DFT results

a-Si$_3$N$_4$ surface bearing 4.3 NH$_2$ groups and 4.3 NH groups per nm², reaction Ru(C6H6)(chd) → Ru(C6H6)* + chd (Ru(C6H6)(chd) = (benzene)(1,3-cyclohexadiene)ruthenium) at a full inhibitor layer of acetylacetone (enol) (bound by Hacac + NH2* → C5H7O2* + NH3; 3.4 per nm²), 1.16 nm² surface unit cell, gas-phase pressure of 10 Pa
functional: transition-state theory on HSE06-D3(BJ)//r2SCAN+rVV10
remark: not checked against measurements; a structure isn't fully relaxed; from a constrained structure, not a true saddle; its edge-sharing tetrahedra may be unusually reactive; one patch of a glass that a learned potential made; other bonds change too; the slab has a lower form; with estimated vibrations
log10 of the rate constant from the adsorbed state in s⁻¹ at 250 °C: -59.5